DFT results

A 2D sheet of monoclinic Ge$_4$Se$_3$Te [P2$_1$/m, #11] (2-layer slab) was studied in HSE06, where its electron affinity equals 3.38 eV.
Within HSE06, a sheet of Hf2S2TeSe is found to have an electron affinity of 4.72 eV.
Within HSE06, the (010) surface of H2PbAlO2F3 [P-1] (11.6 Å film) is found to have an electron affinity of 2.33 eV.
Within HSE06, the corundum-type V$_2$O$_3$(10$\bar{1}$1) surface [R$\bar{3}$c, #167] (6.0 Å thick film) is found to have an electron affinity of 4.20 eV.
Within HSE06, the monoclinic In$_3$AlN$_3$P(010) surface [Cm, #8] (7.1 Å thick film) is found to have an electron affinity of 3.78 eV.
the tetragonal Hg$_2$ZnSTe$_2$(100) surface [I$\bar{4}$m2, #119] (6.5 Å thick film) was studied in mBEEF, where its electron affinity equals 4.43 eV.
The (100) surface of SnSe3 [P21/m] (11.1 Å film) was studied in LDA, where its electron affinity equals 4.69 eV.
Within WC, the orthorhombic SrLaAgSTe$_2$(010) surface [Cmcm, #63] (21.6 Å thick film) is found to have an electron affinity of 2.54 eV.